Computed values

Compound  Symmetry  System  Theory  Calculated widest gap near the Fermi level [eV]  Calculated gap between filled and empty levels [eV]  lab value
SnHf2S5Se  -  neutral point defect Se_S (site 2 of 5) in a sheet, simulation box of 27 atoms  MS-B86bl  1.076  1.076  -
scheelite-type MoBaO4  -  point defect Ti_Mo, 1 out of 4  r²SCAN  3.290  0.702  undoped MoBaO4 (scheelite, I41/a): optical gap 4.47 eV (powder, ball-milled 30 min at 850 rpm, crystallite size 27 nm, UV-Vis absorption)
InGa3As4  P3m1  -  HSE06  0.779  0.779  In0.25Ga0.75As (alloy, F-43m): band gap 1.18 eV (film, strained on GaAs, optical measurement)
InAl3Sb4  I-42m  neutral In-on-Al antisite (site 2 of 2), 32-atom cell  HSE06  1.505  1.505  -
francium nickel sulfide (Fr2Ni3S4)  Fmmm  -  RS-DDH  2.707  2.707  -
scandium indium aluminum nitride (Sc3In3Al2N8)  C2  -  HSE06  3.195  3.195  -
magnesium tin zinc oxide (Mg2SnZnO4)  Pmm2  -  DD-RSH-CAM  2.256  2.256  -
rubidium potassium lanthanum iodide (RbK2LaI6)  R3  -  PBEsol  3.369  3.369  -
AgHg2I5  P1  neutral Ag vacancy, 32-atom cell  HSE06  2.231  0.000  -
RbCsBrI  P4/mmm  point defect Te_I, 12.5% Te-doped  r²SCAN  3.275  0.000  -
c-Zr3N4  -  point defect Pt_Zr, 1 out of 12  TASK  0.858  0.858  undoped Zr3N4 (cubic (c-Zr3N4), I-43d): band gap 1.6 eV
α-SnS  -  -  HSE06  1.396  1.396  band gap 1.1 eV (orthorhombic, approximate)
wurtzite ZnS  P63mc  point defect Te_S, 5.56% Te-doped  PBEsol  1.911  1.911  undoped ZnS (2H, P63mc): band gap 3.91 eV (2 K, gap at Gamma)
potassium sodium indium iodide (K2NaInI4)  P2/m  point defect Br_I (next to 1 In, 3 K and 2 Na), 6.25% Br-doped  r²SCAN  3.105  3.105  -
yttrium copper selenide (YCuSe2)  P3m1  -  TASK  1.776  1.776  -
yttrium scandium indium nitride (YSc5InN7)  R3m  -  HSE06  1.295  1.295  -